DFT results

Crystal & Functional & Shortest bond from adsorbate Rh to surface Rh [Å] & Shortest C–Rh bond length between adsorbate and surface [Å] & Shortest H–Rh bond length between adsorbate and surface [Å] & Maximum Rh–C bond distance in the adsorbate [Å] & Longest C-C bond length in the adsorbate [Å] & C–H bond distance in the adsorbate [Å] \\
\hline
Rh(CH2CHCCH2)Cp adsorbed on Rh(211) & rev-vdW-DF2 & 2.56 & 2.12 & 1.96 & 2.23 & 1.48 & 1.14 \\